DFT results

When the (100) surface of Sc3SeS2 (Immm) (5.5 Å film) is calculated with DFT-LDA, the mean density of states in a window of roughly ±0.2 eV centred on EF is 0.618 states/eV per atom.
When the ruthenium(IV) oxide (1 0 0) surface (C2/m) (6.9 Å thick film) is calculated with HSE06 hybrid DFT, the mean density of states in a window of roughly ±0.2 eV centred on EF is 0.178 states/eV per atom.
We ran mBEEF on the D022 WNi3 (1 0 0) surface (5.3 Å thick film) and found that its mean density of states in a window of roughly ±0.2 eV centred on EF is 1.057 states/eV per atom.
When a two-dimensional structure of VTaCSe2 (P3m1) (2-layer) is calculated with rVV10, the mean density of states in a window of roughly ±0.2 eV centred on EF is 0.244 states/eV per atom.
We ran DFT-LDA on ZrNbAlC (P-6m2) and found that its mean density of states in a window of roughly ±0.2 eV centred on EF is 0.381 states/eV per atom.
When the MgYNi2Si2 (10-10) surface (P-3m1) (13.9 Å thick film) is calculated with DFT (PBEsol), the mean density of states in a window of roughly ±0.2 eV centred on EF is 0.611 states/eV per atom.
We ran HSE06 hybrid DFT on the Ru3Pt5 (1 1 0) surface (P4/mmm) (7.7 Å thick film) (remark: doubtful) and found that its mean density of states in a window of roughly ±0.2 eV centred on EF is 0.898 states/eV per atom.
When the Hf3RhCo2Al3 (10-10) surface (P-62m) (5.9 Å thick film) is calculated with MGGAC (remark: doubtful), the mean density of states in a window of roughly ±0.2 eV centred on EF is 0.780 states/eV per atom.
When the (100) surface of Nb3Al2 (P4/mbm) (13.9 Å film) is calculated with HSE06 hybrid DFT, the mean density of states in a window of roughly ±0.2 eV centred on EF is 0.491 states/eV per atom.
We ran r2SCAN+rVV10 on Co2Pt2Ni3 (R-3m) and found that its mean density of states in a window of roughly ±0.2 eV centred on EF is 1.067 states/eV per atom, its spin polarization near the Fermi level is -72.21 % and its largest local magnetic moment (spin contribution) is 2.069 μ_B.
We ran r2SCAN meta-GGA on the Hf2C (11-20) surface (R-3m) (8.2 Å thick film) and found that its mean density of states in a window of roughly ±0.2 eV centred on EF is 0.667 states/eV per atom.
When the (110) surface of V2MoMn (F-43m) (6.2 Å film) is calculated with DFT (PBEsol), the mean density of states in a window of roughly ±0.2 eV centred on EF is 1.220 states/eV per atom.